| formula | system | method | on-site spring constant k_min of cobalt in the most compliant direction [eV/Å²] | intermediate principal on-site spring constant k_mid of cobalt [eV/Å²] | largest eigenvalue of the on-site force-constant matrix of Co [eV/Å²] |
|---|---|---|---|---|---|
| w-aluminum nitride | Co_Al, net charge +2 e | r²SCAN | 24.0 | 26.4 | 26.4 |